LDA gives BGaAl2N4 in I-4, no. 82 a calculated smallest direct gap of 3.024 eV.
PBEsol predicts that AlBNP in P3m1, no. 156 ((0001)-plane biaxial strain: +2.4%) has a calculated smallest direct gap of 1.147 eV.